{"formula": "GaAlCuAgTe₄", "sg": "I-4, no. 82", "xc": "r2SCAN", "remark": "doubtful", "conduction-band effective mass [mₑ]": 0.09}
{"formula": "LaAuAs", "sg": "P3m1", "xc": "HISS+SOC", "calculated E_g [eV]": 0.0}
{"formula": "LiCu3TiTe4", "sg": "P-43m", "case": "+4.5% biaxial strain in the (111) plane", "xc": "HSEsol+SOC", "calculated lowest direct bandgap [eV]": 2.069, "strain energy [meV/atom]": 17.93, "mean in-plane stress (negative in compression) [GPa]": 2.568}
{"formula": "GaVTa", "sg": "Imma, no. 74", "case": "(100) plane strained biaxially by +1%", "xc": "PBEsol", "lowest Γ-point phonon frequency excluding acoustic modes (imaginary reported as negative) [1/cm]": 104.2}
{"formula": "L12 Al₃Ti", "sg": "Pm-3m, no. 221", "case": "strained +4.5% in shear between [110] and [001]", "xc": "EAM (force field)", "remark": "without LO-TO splitting", "highest Γ-point phonon frequency [1/cm]": 414}
{"formula": "NiAs-type TiSe", "sg": "P63/mmc", "case": "+1% biaxial strain in the (11-20) plane", "xc": "LDA", "remark": "doubtful", "average Fermi velocity [10⁵ m/s]": 2.318}
{"formula": "GaCoMn₂", "sg": "P4mm, no. 99", "xc": "PBEsol", "remark": "doubtful", "aggregate compressional wave velocity V_P [km/s]": 6.045, "S-wave velocity of the polycrystalline material [km/s]": 3.380, "Debye temperature from elastic constants [K]": 498.3}
{"formula": "NiPtIrZr", "sg": "Pmmm, no. 47", "xc": "PBEsol", "formation energy from the elements [eV/atom]": -0.8}